First-principles data

At the HSE06 level, Cd3Se2SnTe2 (Fmm2) (remark: without LO-TO splitting) shows a top zone-centre optical mode of 140 cm⁻¹.
At the PBEsol level, C2GeSi9 (Pmm2) (+1.6% uniaxial deformation along [100]) (remark: without LO-TO splitting) shows a top zone-centre optical mode of 600 cm⁻¹.
At the MACE-MPA-0 (machine-learned potential) level, MoPdZr4 (P4/mmm) (remark: without LO-TO splitting) shows a top zone-centre optical mode of 179 cm⁻¹.
According to r²SCAN, gallium orthotantalate (I4_1md) (remark: without LO-TO splitting) has a top zone-centre optical mode of 869 cm⁻¹.
According to PBEsol, Ca4O5Sr (C2/m) ((001) in-plane biaxial strain of -1.6%) (remark: without LO-TO splitting) has a top zone-centre optical mode of 472 cm⁻¹.
According to PBEsol, AgLaN (P4/nmm) (remark: without LO-TO splitting) has a top zone-centre optical mode of 422 cm⁻¹.
At the PET-MAD-S 1.6 (machine-learned potential) level, F6HgNaRb2 (Fm-3m) (fixed Rb2NaZnF6 cell) (remark: without LO-TO splitting) shows a top zone-centre optical mode of 569 cm⁻¹.
At the optPBE-vdW level, inverse perovskite OSnSr3 (+1.6% [001] uniaxial strain, lateral dimensions fixed) (remark: without LO-TO splitting) shows a top zone-centre optical mode of 248 cm⁻¹.
According to PET-OMat-S (machine-learned potential), AgAu2Ga (P4/mmm) (remark: without LO-TO splitting) has a top zone-centre optical mode of 138 cm⁻¹.
At the PET-MAD-S 1.6 (machine-learned potential) level, Ag2ZnSiO4 (Pc) (-1% uniaxial strain along [001]) (remark: without LO-TO splitting) shows a top zone-centre optical mode of 908 cm⁻¹.
According to PBEsol, Al2BP3 (P3m1) (at a pressure of 6 GPa) (remark: without LO-TO splitting) has a top zone-centre optical mode of 732 cm⁻¹.
According to r²SCAN, PtNi2Co3 (P4/mmm) (remark: without LO-TO splitting) has a top zone-centre optical mode of 262 cm⁻¹.
At the PBEsol level, PtAu2 (C2/m) (+2.4% uniaxial strain along [100]) (remark: without LO-TO splitting) shows a top zone-centre optical mode of 163 cm⁻¹.
According to SevenNet-0 (machine-learned potential), Co2FeNNi (P4/mmm) (remark: without LO-TO splitting) has a top zone-centre optical mode of 560 cm⁻¹.
According to r²SCAN, As2SSc3 (P-3m1) (remark: without LO-TO splitting) has a top zone-centre optical mode of 295 cm⁻¹.
According to r2SCAN+rVV10, BiCuZn (Cmcm) (remark: without LO-TO splitting) has a top zone-centre optical mode of 231 cm⁻¹.